| Crystal | Space group | Functional | Result |
|---|---|---|---|
| Ag5F6 | C2/m | r²SCAN | unscreened plasma energy of free electrons 1.72 eV; least unscreened plasma energy over polarisations 0.25 eV; lowest plasmon 1.64 eV; width of clear window above plasmon 0.00 eV; sunlight absorbed by an opaque piece 76 %; daylight through a 10 nm film 94 % |
| SrAg2In2 | C2/m | r²SCAN | unscreened plasma energy of free electrons 4.94 eV; least unscreened plasma energy over polarisations 4.62 eV; lowest plasmon 9.85 eV; plasmonic quality −ε1/ε2 at 633 nm 1.0; sunlight absorbed by an opaque piece 32 %; daylight through a 10 nm film 33 % |